First-principles data

| crystal | space group | case | theory | remark | result |
|---|---|---|---|---|---|
| VMo11 (001) | Immm | 19.8 Å thick film | LDA | - | near-Fermi-level density of states (DOS, window half-width ≈ 0.2 eV) 0.704 states/eV per atom |
| Ta5Mo4 | I4/mmm | - | HSE12 | - | near-Fermi-level density of states (DOS, window half-width ≈ 0.2 eV) 0.520 states/eV per atom |
| Mg4Rh5Ge (110) | P4/mmm | 8.6 Å thick film | r2SCAN+D3(BJ)-ATM+SOC | - | near-Fermi-level density of states (DOS, window half-width ≈ 0.2 eV) 0.667 states/eV per atom |
| TaPd2Zn | P4/mmm | - | HSE06 | - | near-Fermi-level density of states (DOS, window half-width ≈ 0.2 eV) 0.386 states/eV per atom; mean Fermi speed 6.702 10⁵ m/s |
| MnPt2Al (110) | P4/mmm | 8.0 Å thick film | PBEsol+SOC | not the ground state; doubtful | near-Fermi-level density of states (DOS, window half-width ≈ 0.2 eV) 0.487 states/eV per atom |
| rammelsbergite (NiAs2) | Pnnm | (100) surface, 7.1 Å film | PBEsol | - | near-Fermi-level density of states (DOS, window half-width ≈ 0.2 eV) 0.506 states/eV per atom |
| MgNb2Rh3 (110) | P4/mmm | 6.2 Å thick film | HSE06 | - | near-Fermi-level density of states (DOS, window half-width ≈ 0.2 eV) 0.567 states/eV per atom |
| BaSrCuGe | R3m | (11-20) surface, 8.6 Å film | PBEsol | - | near-Fermi-level density of states (DOS, window half-width ≈ 0.2 eV) 0.750 states/eV per atom |
| Mg4La2PtAg | Amm2 | - | r2SCAN | - | near-Fermi-level density of states (DOS, window half-width ≈ 0.2 eV) 0.512 states/eV per atom |
| Ta4Pt5Zn (101) | P4/mmm | 5.6 Å thick film | PBEsol | doubtful | near-Fermi-level density of states (DOS, window half-width ≈ 0.2 eV) 0.789 states/eV per atom |
| SrRuRhSi2 | I-4m2 | (100) surface, 8.3 Å film | MGGAC | - | near-Fermi-level density of states (DOS, window half-width ≈ 0.2 eV) 0.446 states/eV per atom |
| CaNi2P4 (010) | Fddd | 4.6 Å thick film | r2SCAN | doubtful | near-Fermi-level density of states (DOS, window half-width ≈ 0.2 eV) 0.430 states/eV per atom |
| Pt2NiAg | - | (11-20) film, about 8 Å thick, with Cu for the outermost Ag | HSE12 | - | near-Fermi-level density of states (DOS, window half-width ≈ 0.2 eV) 0.218 states/eV per atom; degree of spin polarisation around EF -30.09 %; largest atomic spin magnetic moment 1.533 μ_B |
| RuNi4Al5 | C2/m | (100) surface, 11.8 Å film | HSE06 | - | near-Fermi-level density of states (DOS, window half-width ≈ 0.2 eV) 0.281 states/eV per atom |
| NiCu (001) | C2/m | 12.7 Å thick film | PBEsol | - | near-Fermi-level density of states (DOS, window half-width ≈ 0.2 eV) 1.172 states/eV per atom; largest atomic spin magnetic moment 0.334 μ_B |
| Rh2AgZn3 (010) | Cmmm | 12.7 Å thick film | rev-vdW-DF2 | - | near-Fermi-level density of states (DOS, window half-width ≈ 0.2 eV) 0.327 states/eV per atom |